Computed values

intermetallic ScAg₅ (No. 12), -1% biaxial strain parallel to (010) by PET-MAD-S 1.6 (machine-learned potential) => volume 18 Å3/atom
lead beryllium zinc selenide PbBeZn₂Se₄ (No. 156) by r²SCAN => volume 24 Å3/atom
intermetallic Ti₂TaCu₆ (No. 191), under an applied pressure of 6 GPa by r²SCAN => volume 13 Å3/atom
intermetallic SmMn₂Sn₂ (No. 139) by GGA-PBEsol (remark: not the ground state) => volume 22 Å3/atom